First-principles data

Sn5SiGe6 (space group #157), under +4.5% shear between [1-100] and [11-20] / r2SCAN+SOC / total energy per atom referenced to zero strain: 6.917 meV atom⁻¹ / shear stress: 1.819 GPa
SiGe5N8 (space group #9), (001) plane strained biaxially by -2.4%, remaining dimensions unchanged / PET-OMat-S (machine-learned potential) / total energy per atom referenced to zero strain: 19.30 meV atom⁻¹ / mean in-plane normal stress in the tension-positive convention: -10.78 GPa